When tetragonal Mo4 W3 in I4/mmm is calculated with MACE-MPA-0 (machine-learned potential), the V/N is 15.8 Å³/atom.
We ran PET-OMat-S (machine-learned potential) on monoclinic Cd4 Hg1 Se5 Te1 Zn1 in Cm (+1.5% axial strain in the [001] direction) and found that its V/N is 30.1 Å³/atom.
We ran vdW-DF-cx on trigonal Al2 Cd2 Se1 Te4 in P-3m1 and found that its V/N is 29.9 Å³/atom.
We ran LDA on cubic Ag2 Mn1 Sn1 in Fm-3m and found that its V/N is 16.9 Å³/atom.